DFT-PBEsol gives CrB-type niobium monoboride (uniaxially strained by -1% along [010]) a d_max from B to its first coordination shell of 1.879 Å and an avg. transverse strain εT of 0.191 %.